DFT results

| compound | system | functional | average length of the bonds undergoing the stretching vibration [Å] | Cartesian interatomic force constant along the bond [eV/Å²] |
|---|---|---|---|---|
| α-cristobalite SiO₂(101) slab bearing 4.9 single silanols (≡Si-OH) per square nanometer of surface | band of the O-H stretch of OH bonded to Si (one mode per cell) at the reacting site before the step O-SiMe3* + ZnEt2 → O-ZnEt* + SiMe3Et (earlier: SiMe3(NMe2) binds at O-H and loses NMe2 as HNMe2), 1.6 nm² supercell | r²SCAN+rVV10 | 0.963 | 48.9 |